When Sr₂ScPt₄Ge₃ in #115 is calculated with r2SCAN meta-GGA, the electric field gradient (EFG) Vzz at strontium nuclei is 2.87 ×10²¹ V/m², the electric field gradient asymmetry η at the strontium nucleus is 0.01, the size of the Sr NMR quadrupolar coupling CQ is 21.2 MHz, the position of the highest-frequency peak in the strontium NQR spectrum is 3.53 MHz, the electric field gradient (EFG) Vzz at scandium nuclei is 2.31 ×10²¹ V/m² and the electric field gradient asymmetry η at the scandium nucleus is 0.00.